Computed values

We ran r2SCAN meta-GGA on NiPt (space group P4/nmm, tetragonal) and found that its interband imaginary permittivity ε″ at 3 eV is 12 and its interband imaginary permittivity ε″ at 5 eV is 5.2.
When Sr2GaSn3 (space group Cm, monoclinic) is calculated with r2SCAN meta-GGA, the interband imaginary permittivity ε″ at 0.5 eV is 26, the interband imaginary permittivity ε″ at 0.75 eV is 23, the interband imaginary permittivity ε″ at 1 eV is 27, the interband imaginary permittivity ε″ at 1.25 eV is 22, the interband imaginary permittivity ε″ at 1.5 eV is 20 and the interband imaginary permittivity ε″ at 2 eV is 23.
We ran r2SCAN meta-GGA on HfPd9Ga2 (space group P4/mmm, tetragonal) and found that its interband imaginary permittivity ε″ at 0.5 eV is 48, its interband imaginary permittivity ε″ at 0.75 eV is 46, its interband imaginary permittivity ε″ at 1 eV is 35, its interband imaginary permittivity ε″ at 1.25 eV is 26, its interband imaginary permittivity ε″ at 1.5 eV is 25 and its interband imaginary permittivity ε″ at 2 eV is 32.
We ran r2SCAN+rVV10 on HgH2F3 (space group P21/m, monoclinic) and found that its interband imaginary permittivity ε″ at 0.5 eV is 0.01, its interband imaginary permittivity ε″ at 0.75 eV is 0.01, its interband imaginary permittivity ε″ at 1 eV is 0.01, its interband imaginary permittivity ε″ at 1.25 eV is 0.01, its interband imaginary permittivity ε″ at 1.5 eV is 0.01 and its interband imaginary permittivity ε″ at 2 eV is 0.02.
When Sr2PdPtAl4 (space group Amm2, orthorhombic) is calculated with r2SCAN meta-GGA, the interband imaginary permittivity ε″ at 3 eV is 8.4 and the interband imaginary permittivity ε″ at 5 eV is 4.6.
When ThCr2Si2-type KNi2Se2 (space group I4/mmm, tetragonal) is calculated with r2SCAN meta-GGA, the interband imaginary permittivity ε″ at 0.5 eV is 8.0, the interband imaginary permittivity ε″ at 0.75 eV is 11, the interband imaginary permittivity ε″ at 1 eV is 6.8, the interband imaginary permittivity ε″ at 1.25 eV is 4.0, the interband imaginary permittivity ε″ at 1.5 eV is 6.2 and the interband imaginary permittivity ε″ at 2 eV is 5.4.
When SrZn (space group P63/mmc) is calculated with r2SCAN+rVV10, the interband imaginary permittivity ε″ at 0.5 eV is 45, the interband imaginary permittivity ε″ at 0.75 eV is 45, the interband imaginary permittivity ε″ at 1 eV is 37, the interband imaginary permittivity ε″ at 1.25 eV is 22, the interband imaginary permittivity ε″ at 1.5 eV is 17 and the interband imaginary permittivity ε″ at 2 eV is 7.3.
We ran r2SCAN meta-GGA on Li2Rh (space group P6/mmm) and found that its interband imaginary permittivity ε″ at 0.5 eV is 4.0, its interband imaginary permittivity ε″ at 0.75 eV is 9.9, its interband imaginary permittivity ε″ at 1 eV is 13, its interband imaginary permittivity ε″ at 1.25 eV is 13, its interband imaginary permittivity ε″ at 1.5 eV is 16 and its interband imaginary permittivity ε″ at 2 eV is 24.
When AgScSnSe4 (space group Imma, orthorhombic) is calculated with r2SCAN+rVV10, the interband imaginary permittivity ε″ at 0.5 eV is 3.5, the interband imaginary permittivity ε″ at 0.75 eV is 2.9, the interband imaginary permittivity ε″ at 1 eV is 2.4, the interband imaginary permittivity ε″ at 1.25 eV is 2.6, the interband imaginary permittivity ε″ at 1.5 eV is 3.5 and the interband imaginary permittivity ε″ at 2 eV is 3.9.
When LaNiC2 (space group Cc, monoclinic) is calculated with r2SCAN meta-GGA, the interband imaginary permittivity ε″ at 3 eV is 11 and the interband imaginary permittivity ε″ at 5 eV is 5.3.
When Ba2PdGa2 (space group C2/m) is calculated with r2SCAN meta-GGA, the interband imaginary permittivity ε″ at 3 eV is 8.5 and the interband imaginary permittivity ε″ at 5 eV is 3.4.
When La2Pt4GaSb3 (space group P-4m2, tetragonal) is calculated with r2SCAN meta-GGA, the interband imaginary permittivity ε″ at 3 eV is 11 and the interband imaginary permittivity ε″ at 5 eV is 7.8.
When InSe2 (space group Cmcm, orthorhombic) is calculated with r2SCAN meta-GGA, the interband imaginary permittivity ε″ at 0.5 eV is 1.8, the interband imaginary permittivity ε″ at 0.75 eV is 8.8, the interband imaginary permittivity ε″ at 1 eV is 4.6, the interband imaginary permittivity ε″ at 1.25 eV is 6.1, the interband imaginary permittivity ε″ at 1.5 eV is 5.1 and the interband imaginary permittivity ε″ at 2 eV is 5.2.
We ran r2SCAN meta-GGA on Ni3Pt (space group Pmmm) and found that its interband imaginary permittivity ε″ at 3 eV is 11 and its interband imaginary permittivity ε″ at 5 eV is 4.9.
When La2PtZn4Ge3 (space group P-4m2, tetragonal) is calculated with r2SCAN meta-GGA, the interband imaginary permittivity ε″ at 3 eV is 17 and the interband imaginary permittivity ε″ at 5 eV is 8.4.
When ScRhPtCu (space group Pmmm, orthorhombic) is calculated with r2SCAN meta-GGA, the interband imaginary permittivity ε″ at 3 eV is 20 and the interband imaginary permittivity ε″ at 5 eV is 7.9.